Calculated properties

According to rev-vdW-DF2, the reaction Ir(EtCp)(chd)* → Ir(EtCp)* + chd* on Ir(100) (chd: 1,3-cyclohexadiene) (remark: this method missed its lab check; a much lower path may exist; DFT didn't follow the whole path) has a TS energy vs. gas-phase reactant of 0.99 eV.
According to r2SCAN meta-GGA, a free-standing 1.05 nm thick (0001) film of VSi2 (P6222) (5 atomic layers, 300 K, current along [10-10]) (remark: not checked against measurements; magnetic here, unlike the bulk, perhaps spuriously) has a ballistic conductance per unit width for a Fermi level shift of -0.2 eV of 3.94 G₀/nm, a ballistic conductance per unit width for a Fermi level shift of -0.1 eV of 3.77 G₀/nm, a ballistic conductance per unit width for a Fermi level shift of +0.1 eV of 4.67 G₀/nm and a ballistic conductance per unit width for a Fermi level shift of +0.2 eV of 5.06 G₀/nm.
According to rev-vdW-DF2//r²SCAN+rVV10, the reaction O-SiH2(NHtBu)* + MeOH → O-SiH2(OMe)* + tBuNH2 (co-reactant's ligand exchange; following O-H* + SiH2(NHtBu)2 → O-SiH2(NHtBu)* + tBuNH2; the grafted Si is bonded to one O of the surface) on α-cristobalite SiO2(101) with a single-silanol density of 4.9 nm⁻² (slab area 1.63 nm² per cell) (remark: r2SCAN+rVV10 missed its lab check on barriers; a higher saddle may lie on the way; the saddle covers only part of the step) has a transition-state energy above the adsorbed reactants of 0.59 eV, an energy of the activated complex with the isolated reactants taken as zero of -0.22 eV and an overall barrier for reaction and desorption, taken as the largest uphill energy difference from any earlier to any later state of 0.70 eV.
At the PBE0-D3(BJ) on r²SCAN+rVV10 geometries level, the reaction Ta-N + H2 → Ta-H + H-N of one molecule with one Ta-N bond in Ta3N5 glass (attack at the Ta of one TaN6 unit, on a typical 2.01 Å bond whose leaving N is shared by 4 Ta at 87°, 94° and 152° to it) (remark: the same calculation in r2SCAN+rVV10 missed its lab check on reaction energies; a learned potential made the glass; other bonds change too; the search is unsure in glasses with a metal; the attacked bond doesn't fully break) shows a product-state energy with the free molecule plus empty glass as the zero of energy (negative = more stable) of 0.91 eV.
According to LAK on r²SCAN geometries, an O atom (bonded to 1 In and 3 Ga; to 3 Ga without the defect; 2.42 Å from the defect) at an O vacancy holding one H (charge +1; as H on metal; the missing O was bonded to 1 In and 2 Ga; nearest metals Ga at 1.8 Å, Ga at 1.9 Å, In at 2.1 Å, Ga at 3.0 Å and Ga at 3.3 Å) in amorphous InGaO_x (In/Ga = 1/2) (remark: such values missed their lab check; a learned potential made the glass) has a ¹⁷O QCC (C_Q) of 3.27 MHz.
According to r²SCAN on r²SCAN+rVV10 geometries, a substrate-free HfO2 film 6 cation layers thick, cut parallel to the (-111) plane of the monoclinic P21/c crystal (2 substitutional Y (Hf site, central layers) and 1 V_O per 44 Å² supercell, clean slab) (remark: not checked against measurements) has a solution energy relative to bixbyite Y2O3 and monoclinic HfO2 of 0.823 eV per Y and an abs. change in face-to-face E_vac offset (doped vs. undoped) of 0.52 eV.
At the optB88-vdW on rev-vdW-DF2 geometries level, an ordered monolayer of the carboxylic acid C13H23F3O2 (R-COOH → RCOO* + H*, R = 12,12,12-trifluorododecyl, H* on a surface anion) on clean rutile SnO2(110) (remark: not checked against measurements; sensitive to the slab's thickness; a small difference, which magnifies errors; at one density or more, not every molecule is bonded to the surface; at one density or more, protons moved, so the layer isn't quite the equation's product) shows a reaction energy per additional molecule as coverage goes from 3.11 to 4.66 nm⁻² (negative if favourable) of -2.3 eV.
At the G0W0@ωB97X-D3(BJ)//ωB97X-D3(BJ) level, gaseous InCl2(NMe2) (name: dichloro(dimethylamido)indium) (remark: not checked against measurements) shows a vertical ionization energy from occupied level 2 (counted from the HOMO, degenerate levels as one) of 11.4 eV, a vertical ionization energy from occupied level 3 (counted from the HOMO, degenerate levels as one) of 11.6 eV, a vertical ionization energy from occupied level 4 (counted from the HOMO, degenerate levels as one) of 12.1 eV, a vertical ionization energy from occupied level 5 (counted from the HOMO, degenerate levels as one) of 12.3 eV, a vertical ionization energy from occupied level 6 (counted from the HOMO, degenerate levels as one) of 12.5 eV and a vertical ionization energy from occupied level 7 (counted from the HOMO, degenerate levels as one) of 13.6 eV.
According to PBE0-D3(BJ)/SMD//B3LYP-D4, the aqueous cleavage of the Si-C bond of Si(OH)-CH2 at a corner of the cage Si4(CH2)6, whose other corners bear H (a cluster model of SiC) by water (3 further explicit waters, in pure water, dissociative path) (remark: this method missed its lab check) has a reactant-complex free energy at 25 °C, referenced to the free reactants of 13.6 kJ/mol, a Gibbs energy of the first transition state relative to the separated reactants (Si-C breaks and 3 H transfers, 25 °C) of 194.8 kJ/mol, a relative Gibbs free energy of the intermediate at 25 °C (bond broken and not replaced, separated reactants = 0) of 102.1 kJ/mol and a Gibbs free energy of the product complex relative to the separated reactants at 25 °C of -48.6 kJ/mol.
At the r2SCAN meta-GGA level, a Ga atom (bonded to 4 O; 3.88 Å from the defect) at an O vacancy (charge +2; the missing O was bonded to 2 Ga and 1 Zn; nearest metals Ga at 2.0 Å, Ga at 2.1 Å, Zn at 2.5 Å, Ga at 3.6 Å and Zn at 3.7 Å) in amorphous GaZnO_x (Ga/Zn = 5/1) (remark: not checked against measurements; a learned potential made the glass; without the cell's charged background, about 0.2 eV higher per unit of positive charge; with the core hole its sign may differ) shows an initial-state contribution to the Ga 1s binding energy shift from the average over Ga atoms in the defect-free film of 0.27 eV and an initial-state chemical shift of the Ga 1s XPS binding energy from the same atom's defect-free value of 0.29 eV.
According to r2SCAN meta-GGA, an O atom (bonded to 1 Ga and 3 Zn; 2.83 Å from the defect) at an O vacancy holding two H (charge 0; as two H on metals; the missing O was bonded to 2 Ga and 1 Zn; nearest metals Ga at 1.8 Å, Zn at 2.0 Å, Ga at 2.8 Å, Zn at 3.2 Å and Zn at 3.3 Å) in amorphous GaZnO_x (Ga/Zn = 1/5) (remark: such values missed their lab check; a learned potential made the glass; includes a lasting rearrangement of the glass) has a ¹⁷O QCC (C_Q) of -3.03 MHz and an asymmetry ηQ of the quadrupole coupling tensor of 0.24.
At the ωB97M(2) with measured sublimation enthalpies and rev-vdW-DF2's formation energy of the solid level, the reaction of gaseous MoCl5 with 9/4 Si2H6(g) to give solid MoSi2, 5/2 SiCl2(g) and 27/4 H2(g) (remark: the same calculation in ωB97M-V missed its lab check) shows a 298 K reaction enthalpy of -2.99 eV.
According to rev-vdW-DF2, Nb in place of one Co atom 1.9 Å below the Co/Si-terminated CoSi2(110) surface (Nb relaxes off the site) (remark: this method missed its lab check on pure metals; reference state: metastable, as the impurity lies lower away from the site) has an energy change on moving the impurity to this site from an equivalent site 3.8 Å below the surface of -0.73 eV.
At the RPBE//r²SCAN+rVV10 level, the etch step *TiBr3 + HBr(g) → *TiBr3-Br + H (on 1 O), where Br is shared with Ti (HBr splitting its H-Br bond; once the site has reacted with 3 HBr) on bare anatase TiO2(001) (1.28 nm² cell) (remark: not checked against measurements; a higher saddle may lie on the way; the product isn't quite the equation's; the saddle covers only a later part of the step; the saddle covers only part of the step; the surface is metastable, as it has a lower form) shows a backward barrier from an intermediate of 1.11 eV.
According to PBE0-D3(BJ)//ωB97X-D3(BJ), the gas-phase dissociative ionization e⁻ + Te(NH2)(NHtBu) → Te(NH2)⁺ + NHtBu + 2 e⁻ (remark: not checked against measurements; a ground state's spin is unsure) has a thermodynamic threshold (T = 0 K) of 10.19 eV.
According to LAK on r²SCAN geometries, an O atom (bonded to 3 In; 3.11 Å from the defect) at an O vacancy (charge +2; the missing O was bonded to 3 In; nearest metals In at 2.1 Å, In at 2.2 Å, In at 2.5 Å, In at 3.4 Å and In at 3.8 Å) in In2O3 in the amorphous phase (remark: such values missed their lab check; a learned potential made the glass) has a ¹⁷O QCC (C_Q) of 4.57 MHz.
According to TASK, an O vacancy with added F near the interface of SiO2 on Si0.75Ge0.25(110) strained to Si (0.3 Å from interface 1 on the amorphous SiO2 side) (remark: one site in one model; a metastable level in HSE06; the same calculation in HSE06 missed its lab check) has a +1/0 CTL relative to the Si0.75Ge0.25 VBM of 0.41 eV and a 0/-1 CTL relative to the Si0.75Ge0.25 VBM of 0.28 eV.
At the rev-vdW-DF2 with spin-orbit coupling level, a WS2 multilayer of 6 layers in the AbA BcB AbA CaC BcB CaC stacking order (stacking written from the bottom layer up, anion sites capitalized) (remark: not checked against measurements) shows a change in average atomic-site electrostatic potential from layer 1 to layer 2 (numbered from the bottom up) of -50.7 mV, a change in average atomic-site electrostatic potential from layer 2 to layer 3 (numbered from the bottom up) of 59.8 mV, a change in average atomic-site electrostatic potential from layer 3 to layer 4 (numbered from the bottom up) of 60.7 mV, a change in average atomic-site electrostatic potential from layer 4 to layer 5 (numbered from the bottom up) of 60.1 mV and a change in average atomic-site electrostatic potential from layer 5 to layer 6 (numbered from the bottom up) of -67.9 mV.
At the r²SCAN+rVV10 level, the point defect Ta_i in ordered GeSe0.25S0.75 (P-1) (ordered alloy) (remark: this charge state isn't settled) shows a Bader charge of the Ta atom in charge state +5 of 1.89 e, a Bader charge of the Ta atom in charge state +4 of 1.74 e, a Bader charge of the Ta atom in charge state +3 of 1.55 e, a Bader charge of the Ta atom in charge state +2 of 1.48 e, a Bader charge of the Ta atom in charge state +1 of 1.61 e and a Bader charge of the Ta atom in charge state 0 of 1.59 e.
At the r²SCAN+rVV10 level, the reaction TiCl4 → TiCl3* + Cl* (dissociative adsorption) on adsorbate-free Re(0001) (periodic surface cell, 1.05 nm²) (remark: this method missed its lab check on barriers; a higher saddle may lie on the way; other bonds change too; the saddle covers only a later part of the step; the saddle covers only part of the step) shows a barrier for the reverse reaction of 0.24 eV.
At the HSE06 hybrid DFT level, Hg on Ge's site in diamond-cubic Ge (Fd-3m) (at the measured lattice, charge -1, spin 1/2, about Cs symmetry, nucleus: Ge with 3 Ge at 2.42 to 2.45 Å and 1 Hg at 2.51 Å, 4.1 Å from the atom with the most spin, mean of 2 alike) (remark: probably depends on the cell's size; sensitive to the k-mesh; the isotropic part lacks core polarization) shows a principal HFCC A(⁷³Ge), smallest in magnitude of -2.76 MHz, a ⁷³Ge A-tensor principal component (second largest in magnitude) of -3.14 MHz and a principal ⁷³Ge HFCC of greatest magnitude of -10.3 MHz.
At the ωB97M-V/SMD//B3LYP-D4 level, the aqueous cleavage of the Si-N bond of SiF3-NHSiH3 (a cluster model of silicon nitride) by H3PO4 (2 further explicit waters, etchant at 1 mol/L, associative path) (remark: this method missed its lab check; rough, as its top isn't a saddle; ωB97M-V's Si-N barriers are far below those from measured etch rates) shows a Gibbs energy of activation at 25 °C taken as the largest increase from the reactants or any preceding minimum on or off the reaction path of 47.3 kJ/mol and a log10 k (Eyring, per bond, k in s⁻¹, 25 °C, 1 M etchant) of 4.5.
At the DFT (PBEsol) level, diffusion of the pair of substitutional Zr and a vacancy on Si sites in bulk C11b WSi2 (remark: not checked against measurements) shows an activation barrier for migration of 1.73 eV.
At the rev-vdW-DF2//r²SCAN+rVV10 level, the reaction Zr* + 4 F* + 2 H2O(g) → ZrF2(OH)2(g) + 2 HF(g) at the added Zr atom (originally bonded to 6 F) on β-ZrF4(100) with one added ZrF4 unit (1.54 nm² cell) (remark: r2SCAN+rVV10 missed its lab check on which materials etch) shows an energy of the overall reaction per atom removed of 2.39 eV.
According to r2SCAN meta-GGA, an O atom (bonded to 2 In and 1 Ga; 2.93 Å from the defect) at an O vacancy (charge +2; the missing O was bonded to 1 In and 2 Ga; nearest metals Ga at 1.9 Å, Ga at 2.3 Å, In at 2.5 Å, In at 3.0 Å and Ga at 3.2 Å) in amorphous In-Ga-Zn-O (In:Ga:Zn = 2:3:1) (remark: such values missed their lab check; a learned potential made the glass) has a ¹⁷O QCC (C_Q) of 6.12 MHz and an asymmetry ηQ of the quadrupole coupling tensor of 0.52.
At the PBEsol ΔSCF on r²SCAN+rVV10 geometries level, a C atom (bonded to 3 H and C) of intact adsorbed EtNH2 on clean RuAl(110) (coverage 1.00 × 10¹⁴ cm⁻²) (remark: not checked against measurements) shows a core-level C 1s binding-energy shift (relative to C bonded to 3 H and C in gaseous EtNH2, after adding the adsorbate-free surface's work function) of -0.97 eV.
According to r²SCAN molecular dynamics, the recoil ejection of HfBr3 from the surface of initially bare amorphous HfO2 surface modified by 7.5 added HBr per nm² (outward-normal kick to HfBr3 (2× Hf-Br, 1× Hf-O surface bonds, Hf at −1.29 Å relative to the highest atom), 1.19 nm² cell area, 0 K, one trajectory, 3.584 eV recoil, fragment comprising the kicked atoms and ligands that remained bound to them, less any that dissociated) (remark: may be off, as the trajectory didn't conserve energy well; a learned potential made the glass) has a maximum restoring force on the departing fragment of 2.47 eV/Å and a Δz of the departing fragment at the maximum restoring force of 0.44 Å.
According to PBEsol ΔSCF on r²SCAN+rVV10 geometries, a surface Ni atom (bonded to 9 Ni, and to C of the adsorbate; 0.1 Å above the adsorbate-free surface's top heavy atom; one of 6 alike) beside reacted Mo(CO)6 (split into C5MoO5 (on Ni) and CO (on Ni)) on clean (111) surface of nickel (coverage 1.20 × 10¹⁴ cm⁻²) (remark: its lab check passed, but had no case like this; its calibration, in a metal, may not carry over; other products may be lower; about the mean of a spin-split line) has a BE(Ni 2p3/2) relative to the Fermi edge with single-line experimental calibration of 852.17 eV.
According to ωB97M-V/SMD//B3LYP-D4, InCl2(H2O)-NH2 in an aqueous medium (before reaction begins at the bond denoted by the dash) has a bond order (Wiberg) of the In–N linkage to the departing fragment of 0.40, a q_IAO(central In) of 1.39 e, an IAO atomic charge on the departing N atom of -0.82 e, an E(HOMO) of -10.708 eV and an E_LUMO (possibly a diffuse state) of 0.014 eV.
According to ωB97M-V//r²SCAN+rVV10, the reaction C2H5* + H* → C2H6(g) (recombinative desorption) at two top atoms that face each other across a trough (Ga-C2H5 and N-H) on otherwise unpassivated GaN(10-10) surface (periodic surface cell, 1.32 nm²) (remark: r2SCAN+rVV10 missed its lab check on barriers) has an activation barrier relative to the start of the reaction pathway of 1.69 eV and a reverse reaction barrier relative to the adsorbed product state of 0.88 eV.
At the harmonic transition-state theory on RPBE//rev-vdW-DF2 level, the ALD surface step RhF6* + Si* → RhF5* + SiF* on Rh(111) with 9.9 nm⁻² of preadsorbed Si (cell cross-section 1.01 nm^2) (remark: an adsorbed state may be short-lived; it may split as it lands; the surface itself rearranges; only an estimate, as no saddle converged; may be too fast, as any rise to the separated fragments isn't counted) shows a 200 °C forward rate constant per site at unit coverages, log10(k/s⁻¹) of 7.5, a 300 °C forward rate constant per site at unit coverages, log10(k/s⁻¹) of 8.4 and a 400 °C forward rate constant per site at unit coverages, log10(k/s⁻¹) of 9.0.
At the DFT-LDA level, monolayer α-In2Se3-type In2Se2Te whose planes run Se, In, Se, In, Te from the bottom (relaxed from a polar start, tetrahedral metal below and octahedral metal above) (remark: not checked against measurements) shows a lattice parameter of 4.090 Å.